Computed values

SrMgPt2In (I-4m2) by r2SCAN => distance between nearest platinum atoms 2.63 angstrom, minimum magnesium–platinum bond distance d_min 2.73 angstrom, minimum platinum–indium bond distance d_min 2.73 angstrom, minimum strontium–platinum bond distance d_min 3.33 angstrom
palladium silver arsenide (Pd₇AgAs₂) (I4/mmm) by r2SCAN => minimum palladium–arsenic bond distance d_min 2.46 angstrom, minimum palladium–silver bond distance d_min 2.84 angstrom, distance between nearest palladium atoms 2.84 angstrom
Nd2Fe12P7 (P-6) by r2SCAN => minimum iron–phosphorus bond distance d_min 2.19 angstrom, minimum neodymium–phosphorus bond distance d_min 2.91 angstrom
CsCm₂Br₆ (P-31m) by r2SCAN+rVV10 => shortest Cm–Br bond length 2.92 angstrom, minimum cesium–bromine bond distance d_min 3.55 angstrom